Task: estimate the rev-vdW-DF2 result for Ru(CH₃)Cl₃/Ru(0001).
Answer: shortest Ru_ads–Ru_surf distance 2.43 Å, shortest C-Ru distance (adsorbate C, surface Ru) 2.35 Å, shortest H-Ru distance (adsorbate H, surface Ru) 1.85 Å, shortest Cl-Ru distance (adsorbate Cl, surface Ru) 2.40 Å, d_Ru–C of the adsorbed species 2.06 Å and longest C-H bond length in the adsorbate 1.20 Å